r2SCAN run on low-density a-InGaZnO4 model with ρ = 4.75 g·cm⁻³, O atom (bonded to 1 In, 1 Ga and 1 Zn; 3.45 Å from the defect) at interstitial H (charge -1; as a hydroxyl; nearest metals Ga at 2.4 Å, Ga at 2.5 Å, Zn at 2.5 Å, Zn at 3.2 Å and In at 3.4 Å) (remark: not checked against measurements; a learned potential made the glass; metals trap two of the electrons, and in HSE06 such forms are almost never as stable as charge +1; includes a lasting rearrangement of the glass; without the cell's charged background, about 0.2 eV higher per unit of positive charge; with the core hole its sign may differ) finished: initial-state O 1s binding-energy shift (relative to its element's mean in the defect-free film) = 0.59 eV, initial-state O 1s binding-energy shift (relative to the same atom without the defect) = 0.25 eV